First-principles data

According to DFT (PBEsol), AlBr$_{4}$Cl$_{2}$Cs$_{2}$In(100) surface (space group I4/mmm) (t$_{film}$ = 11.9 Å) (remark: doubtful: the cell's symmetry or starting geometry may have kept it from a lower structure) has an ionization energy of 5.3 eV.
At the r2SCAN meta-GGA level, ordered ZnS$_{0.8}$Se$_{0.2}$ (space group Imm2) shows a volume of 20 Å^3/atom.
At the HSE06@PBE level, a neutral O vacancy (next to 1 W) in Pb2MoWO8 (space group I-4) (24-atom cell) shows a calculated largest energy gap near the Fermi level of 1.971 eV and a calculated gap between the highest occupied and lowest unoccupied levels of 1.925 eV.
At the DFT (PBEsol) level, the (10-10) surface of W2Mo (space group P-3m1) (11.6 Å film) shows a work function of 4.4 eV.
At the r2SCAN meta-GGA level, Rh$_{2}$TiW (space group P4/mmm) shows a N(E) within ~0.2 eV of E$_{F}$ of 0.783 states/eV per atom and a mean carrier speed at the Fermi energy of 4.210 10⁵ m/s.
At the DFT (PBE) level, GeSSnTe(11-20) surface (space group R3m) (t$_{film}$ = 4.2 Å) shows an electron affinity of 3.8 eV.
According to DFT-LDA, AlIn$_{2}$N$_{6}$Sc$_{3}$ (space group C2/m) has a ΔH$_{f}$ of -1.3 eV/atom.
According to DFT (PBEsol), the (11-20) surface of InGaN2 (space group P3m1) (5.0 Å film) has an average nearest-neighbor distance ⟨d$_{NN}$⟩ of 1.939 Å, a distance between the top and bottom atomic planes of the slab of 3.606 Å and a closest atom–atom distance of 1.848 Å.